crystal; symmetry; case; theory; remark; result
5-layer stack of MoS2 in AbA CaC AcA BaB AbA stacking; -; site order: bottom to top, uppercase = anion; LDA; not checked against measurements; "lattice constant (fixed at the monolayer value) 3.120 Å; change in electrostatic potential from the bottom vacuum to the top vacuum 166.2 mV; out-of-plane 2D polarisation (positive upwards) 1.472 pC/m"
cubic ZnSe; -; interstitial boron; r²SCAN with HSE06 band edges; a lower state may be missing; "zero-phonon line for hole capture in charge state 0 1.68 eV; lattice reorganization energy λ (h⁺ capture, initial q = 0) 0.81 eV; FWHM at 300 K of the luminescence from hole capture by a centre of charge 0 0.51 eV"
Nb₃B₃C; Cmcm, No. 63; r2SCAN-optimized geometry with lattice parameters c < a < b; LAK + Boltzmann transport with a constant mean free path; "the same calculation in r2SCAN missed its lab check; so anisotropic that a polycrystal's value can lie far from the mean"; "ordinary low-field Hall coefficient RH for B ∥ a at 295 K (negative for electrons) -6.54 ×10⁻¹⁰ m³/C; ordinary Hall coefficient for B ∥ b and ωcτ ≪ 1 at 295 K (RH < 0 for electrons) -1.49 ×10⁻¹⁰ m³/C; RH (ordinary, B → 0, B ∥ c, T = 295 K, negative if electron-like) -5.79 ×10⁻¹⁰ m³/C; directionally averaged low-field Hall coefficient R0 at T = 295 K -4.61 ×10⁻¹⁰ m³/C"
the reaction AlH3Br* + WBr4* → WHBr4* + AlH2Br* on W(110); -; -; RPBE//rev-vdW-DF2; "the path may rise further; only an estimate, as no saddle converged; a reactant or product has no intact minimum"; transition-state energy relative to the separately adsorbed reactants 0.61 eV
Al(CH3CH(CH2)CH3)I2 adsorbed on Al-terminated γ-TiAl(110); -; -; rev-vdW-DF2; "this method missed its lab check on binding energies; some starts fell apart, so it may be short-lived"; "ΔG_ads (harmonic approximation, 200 °C, 10 Pa) -0.55 eV; ΔG_ads (harmonic approximation, 300 °C, 10 Pa) -0.26 eV; ΔG_ads (harmonic approximation, 400 °C, 10 Pa) 0.03 eV"
sapphire (Al₂O₃); -; complex formed by a missing oxygen atom and magnesium on the aluminum site, ground-state structure at each charge state q; r2SCAN; "the supercell may bias an open shell's anisotropy; not checked against measurements"; "lowest eigenvalue of the elastic dipole tensor in charge state 0 (positive for lattice expansion) 3.5 eV; median of the three elastic dipole tensor eigenvalues for the defect with charge 0 (positive when the crystal tends to expand) 4.8 eV; largest principal value of the elastic dipole tensor in charge state 0 (positive for lattice expansion) 8.0 eV"
amorphous indium zinc oxide with an atomic In:Zn ratio of 1:1; -; "O atom (bonded to 1 In and 3 Zn; 3.29 Å from the defect) at interstitial H (charge +1; as a hydroxyl; nearest metals Zn at 2.2 Å, Zn at 2.3 Å, In at 2.4 Å, Zn at 2.8 Å and In at 2.9 Å)"; r2SCAN; "not checked against measurements; a learned potential made the glass; without the cell's charged background, about 0.2 eV higher per unit of positive charge; with the core hole its sign may differ"; "initial-state O 1s core-level shift (CLS) from the mean O binding energy in the defect-free film 0.22 eV; initial-state chemical shift of the O 1s XPS binding energy from the same atom's defect-free value 0.28 eV"
YAl₃N₄; Cm, No. 8; molybdenum on the yttrium site, chemically ordered alloy; HSE06; -; "shortest Mo–N separation, defect charge 0 1.95 Å; magnitude of the Mo displacement from its lattice site for defect charge 0 0.24 Å; shortest Mo–N separation, defect charge -1 2.00 Å; magnitude of the Mo displacement from its lattice site for defect charge -1 0.31 Å"
pristine Cu(111); -; O atom (bonded to N) of intact adsorbed NO, adsorption density 1.14 nm⁻²; r²SCAN on r²SCAN+rVV10 geometries; -; "O Bader charge (ground state) -0.42 e; Bader charge of O with the core hole (hole charge included) -0.46 e; increase in the adsorbate's Bader electron population with the core hole (an overestimate of the charge transfer) 1.08"
the gas-phase reaction W(O)Me4 → W(O)Me3 + Me; -; -; ωB97M-V//PBE0-D3(BJ); -; "bond dissociation enthalpy at 298 K 188.8 kJ mol⁻¹; ΔG (298 K, 1 bar) 134 kJ mol⁻¹; ΔG (500 K, 1 bar) 97 kJ mol⁻¹; ΔG (700 K, 1 bar) 60 kJ mol⁻¹"
amorphous SiO₂ with a surface OH concentration of 4.1 × 10¹⁴ cm⁻²; -; etch step (*O)3SiF + HBr(g) → (*O)2SiBrF + *OH (HBr breaking the Si-O back bond), Si center, neighbors before reaction F (1.56 Å), O (1.61 Å), O (1.62 Å) and O (1.63 Å), scission of the 1.63 Å bond, 1.45 nm² cell; transition-state theory on HSE06-D3(BJ)//r²SCAN+rVV10; "r2SCAN+rVV10 missed its lab check on barriers; one patch of a glass that a learned potential made; one site of one small amorphous model; the surface is metastable, as it has a lower form"; "common logarithm of the rate in s⁻¹ per empty site for crossing the barrier from the gas at 1 Torr and 250 °C -5.7; common logarithm of the rate in s⁻¹ per empty site for crossing the barrier from the gas at 1 Torr and 600 °C -2.4; log10 k (k in s⁻¹, reaction from the adsorbed state, 25 °C) -11.8; log10 k (k in s⁻¹, reaction from the adsorbed state, 250 °C) -1.8; log10 k (k in s⁻¹, reaction from the adsorbed state, 600 °C) 3.5"
clean AlN(0001) with N adatoms; -; reaction 2 N (adatoms) → N2(g) (desorption of a group V dimer) at two adatoms in neighbouring hollows (bare N and bare N), not counting the cost of moving one adatom there from the 2×2 pattern, 1.00 nm² cell; rev-vdW-DF2//r²SCAN+rVV10; not checked against measurements; E_rxn to fully separated products 3.31 eV
gas-phase reaction Hf(OMe)4(NMe3) → Hf(OMe)4 + NMe3; -; -; r²SCAN-D4//PBE0-D3(BJ); not checked against measurements; bond dissociation enthalpy at 298 K 72.8 kJ mol⁻¹
first intermediate in the aqueous cleavage of the B-F bond of [B(OH)3-F]⁻ by water (helped by HF); -; "3 further explicit waters, etchant at 1 mol/L, dissociative path; at this point: with the bond broken and nothing in its place"; B3LYP-D4/C-PCM; -; B–F_LG distance (LG: leaving group) 4.758 Å
gaseous GaMe2(OEt); -; name: ethoxodimethylgallium; ωB97M-V//ωB97X-D3(BJ); the ion is at best metastable; "fraction of the relaxed anion's excess-electron orbital outside the occupied free-atom shells 12 %; √⟨r²⟩ of the excess-electron orbital at the anion's equilibrium structure 2.3 Å"
β-ZrF₄(100) surface; -; reaction Zr* + THF(g) → Zr(THF)* at a top Zr atom (originally bonded to 6 F), surface area of 1.54 nm² per cell; RPBE//r²SCAN+rVV10; not checked against measurements; reaction energy of ligand uptake -0.27 eV
the fcc Al(111) / one sheet of graphene / fcc Al(111) junction; -; listed from the bottom up, matched at 3:4:3 surface cells, strained by up to 0.2%, each crystal's close-packed rows turned from the last one's by 30° then 30°, the two leads twinned, taking the sheet's zigzag rows; LAK + Landauer transport; "the same calculation in r2SCAN missed its lab check on sharp joins of pure metals; an idealized interface"; "resistance-area product 58.7 fΩ m²; average probability of electron reflection 98.8 %; Landauer conductance per unit area 0.01682 ×10¹⁵ S/m²"
an isolated pair of neutral Sc and Nb atoms; -; lowest electronic state found, relative to the separate atoms; scalar-relativistic ωB97M-V; not checked against measurements; "interatomic potential at 0.25 Å 9068.7 eV; interatomic potential at 0.3 Å 6009.0 eV; interatomic potential at 0.35 Å 4119.4 eV; interatomic potential at 0.4 Å 2841.9 eV; interatomic potential at 0.45 Å 2032.9 eV; interatomic potential at 0.5 Å 1498.4 eV"
amorphous phase of In-Ga-Zn-O with 1:1:4 cation stoichiometry; -; "In atom (bonded to 5 O and 1 H; to 5 O without the defect; 2.05 Å from the defect) at interstitial H (charge -1; as H on metal; nearest metals In at 1.8 Å, In at 2.0 Å, Zn at 3.0 Å, Zn at 3.0 Å and Zn at 3.2 Å)"; r2SCAN; "not checked against measurements; a learned potential made the glass; usually not the lowest form at this charge; includes a lasting rearrangement of the glass; without the cell's charged background, about 0.2 eV higher per unit of positive charge; with the core hole its sign may differ"; "initial-state In 1s core-level shift (CLS) from the mean In binding energy in the defect-free film 0.29 eV; initial-state chemical shift of the In 1s XPS binding energy from the same atom's defect-free value 0.17 eV"
Au3 cluster adsorbed on clean GaAs(110); -; no chemical reaction with the support; PBEsol; the same calculation in r2SCAN+rVV10 missed its lab check; energy of the heaped or upright form less the flat-lying form 1.66 eV
the aqueous oxidation of the Si-Si bond of SiF-Si at a corner of a ten-atom cage cut from silicon and capped with H, as on a (111) face (a cluster model of silicon) by HO2⁻; -; 3 further explicit waters, etchant at 1 mol/L, multistep oxidation; ωB97M-V/SMD//B3LYP-D4; this method missed its lab check; "overall free-energy barrier ΔG‡ (25 °C, largest climb from the reactants or any earlier minimum, even an off-pathway one) 63.5 kJ mol⁻¹; log10 of the per-bond transition state theory rate in s⁻¹ at 25 °C in 1 M etchant 1.7; log k2 (Eyring, per bond, k2 in M⁻¹ s⁻¹, 25 °C, infinite dilution) 4.4"
amorphous-phase InGaZnO₄; -; "O atom (bonded to 1 In, 1 Ga and 2 Zn; 3.51 Å from the defect) at interstitial H (charge -1; as a hydroxyl; nearest metals Zn at 2.2 Å, Zn at 2.3 Å, Ga at 2.4 Å, In at 2.7 Å and In at 3.0 Å)"; LAK on r²SCAN geometries; "such values missed their lab check; a learned potential made the glass; it may ionize in a larger cell; metals trap two of the electrons, and in HSE06 such forms are almost never as stable as charge +1; includes a lasting rearrangement of the glass"; C_Q (e²qQ/h) of ¹⁷O 2.57 MHz
hydrogen interstitial (H_i) in amorphous In₂O₃; -; 180-atom supercell, sample 2; DD-PBE0; "a learned potential made the glass; not checked against measurements"; "thermodynamic transition level (+1/-1) below EC (most favorable site per charge state, only hydride configurations at q = -1) -1.19 eV; (+1/-1) charge transition level below the conduction band minimum, between the most stable site of each charge state -0.93 eV"
Si(111), with one H on each top Si atom; -; "surface Si atom (bonded to 4 Si, and to Ru of the adsorbate; 0.8 Å below the adsorbate-free surface's top heavy atom) beside reacted RuO4 (split into Ru (on Si), 2 × OH (with H from the slab, on Si) and 2 × O (on Si)), coverage 0.87 per nm²"; HSE06 ΔSCF on r²SCAN+rVV10 geometries; "its lab check passed, but had no case like this; other products may be lower"; "BE(Si 2p3/2) relative to E_vac of the surface prior to adsorption (single-line experimental calibration) 103.47 eV; EB(Si 2p3/2) − EB(substrate Si 2p3/2) -0.59 eV"